Crystal; Symmetry; Method; Computed minimum direct band gap [eV]
SrLaAgSeTe2; Cmcm; BLYP; 1.446
NaLi2Sb; Amm2; HSE06; 0.968